Calculated properties

| formula | symmetry | case | theory | remark | electron effective mass [m0] | observed |
|---|---|---|---|---|---|---|
| Ca<sub>2</sub>TiSnO<sub>6</sub> | Pmm2 | - | PBE | doubtful | 0.71 | - |
| CaHgGeSe<sub>3</sub> | P-6 | - | TASK | - | 1.63 | - |
| MgZn3S4 | Cm | - | PBE | - | 0.19 | - |
| Hf2ZrTiO8 | C222 | +4.5% biaxial strain in the (001) plane, other dimensions held | PBEsol | doubtful | 1.05 | - |
| BaSrTi<sub>2</sub>O<sub>6</sub> | Pmm2 | +1.5% [100] uniaxial strain | vdW-DF-cx | - | 0.57 | - |
| Ga<sub>5</sub>AlP<sub>6</sub> | P3m1 | -0.5% [1-100] uniaxial strain | LDA | doubtful | 0.16 | - |
| SnPI | Cm | +1.12% shear, axes [010] and [001] | LDA | - | 0.24 | - |
| MgZnAl<sub>4</sub>O<sub>8</sub> | F-43m | - | r²SCAN | - | 0.38 | - |
| tetragonal PbTiO<sub>3</sub> | - | -1% (110) biaxial strain | PBE | doubtful: it relaxed to a cell whose proportions differ from the given one's by over 8% | 0.94 | - |
| 8H-ZnS | P63mc | +0.8% biaxial strain in the (0001) plane | LDA | - | 0.16 | unstrained ZnS (hexagonal (C6v)): electron mass 0.28 m_e (single crystal) |
| BN | Fmm2 | -1% uniaxial strain along [010] | rev-vdW-DF2 | - | 0.47 | - |
| Sc2O3 | R-3c | at 2 GPa | r²SCAN | - | 1.67 | - |
| W4S7Se | P3m1 | -1% uniaxial strain along [11-20] | GFN1-xTB (tight binding) | doubtful: it relaxed to a cell whose proportions differ from the given one's by over 8% | 0.62 | - |
| Ba<sub>3</sub>Si<sub>6</sub>N<sub>4</sub>O<sub>9</sub> | P3 | +1.5% (0001) biaxial strain | PBEsol | - | 0.42 | - |
| KNa2LiO2 | I4mm | - | PBEsol | - | 0.37 | - |
| Y<sub>3</sub>GeN<sub>3</sub>O<sub>2</sub> | Fmm2 | +1.5% (001) biaxial strain | PBEsol | doubtful | 0.66 | - |
| HfZr<sub>2</sub>O<sub>6</sub> | Immm | - | PBEsol | - | 0.80 | - |
| anti-CdCl2-type Cs<sub>2</sub>O | R-3m | - | r²SCAN | - | 0.38 | - |
| Pb<sub>2</sub>CaI<sub>6</sub> | P3m1 | +1.5% (0001) biaxial strain | r2SCAN+D3(BJ) | - | 0.38 | - |
| Ga<sub>2</sub>AlBAs<sub>4</sub> | Pm | - | MS2 | - | 0.21 | - |
| YAlSi2O7 | C2/m | - | PBE | - | 0.50 | - |
| Pb<sub>2</sub>SnTiO<sub>6</sub> | P4/mmm | - | revPBE | - | 0.30 | - |
| GeSb2SeTe3 | - | sheet, +1% uniaxial strain along a shortest lattice vector | PBE | - | 0.10 | - |
| BiSbSe3 | - | sheet, +0.75% biaxial strain in its plane | r2SCAN+D4 | - | 0.13 | - |
| Ba<sub>3</sub>Ti<sub>2</sub>O<sub>7</sub> | Fmm2 | +1% (001) biaxial strain | PBEsol | - | 0.91 | - |
| ordered Hf<sub>0.5</sub>Zr<sub>0.5</sub>O<sub>2</sub> | Cmmm | +1.5% (001) biaxial strain, out-of-plane dimension fixed | GLLB-SC | doubtful | 1.03 | - |
| WS2 | P63/mmc | -1.5% uniaxial strain along [1-100] | GLLB-SC | doubtful | 0.51 | - |
| GaAs | - | at 3 GPa | PBEsol | - | 0.04 | GaAs (F-43m) at ambient pressure: electron mass 0.065 m_e (298 K) |
| ordered In<sub>0.5</sub>Al<sub>0.5</sub>Sb | P3m1 | -1% (0001) biaxial strain | WC | - | 0.04 | - |
| ordered GeS<sub>0.5</sub>Se<sub>0.5</sub> | Pmn2<sub>1</sub> | +0.8% (010) biaxial strain | rev-vdW-DF2 | - | 0.28 | - |
| YSc2InN4 | Pmmm | +3% biaxial strain in the (100) plane | vdW-DF | - | 0.30 | - |
| Bi<sub>2</sub>Te<sub>3</sub> | - | two-dimensional crystal | PBEsol | - | 0.09 | - |